Formula	Symmetry	Theory	Result
Rb3HoEr2O6	C2/m	r2SCAN meta-GGA	cell volume per atom 17 Å³ per atom
Ba12Pd6Sb	Im-3	r2SCAN meta-GGA	N(EF) with SOC 0.63 per eV per atom
MnPt12Sn3	P4/mmm	r2SCAN meta-GGA	Sn 5p orbital occupancy per atom 2.5; Sn 5p-band center vs. EF (occupied states) -5.29 eV
CsRb3O2	Pn-3m	r2SCAN+rVV10	mean Bader effective charge QB of Cs 0.70 e; mean Bader effective charge QB of Rb 0.76 e; mean Bader effective charge QB of O -1.49 e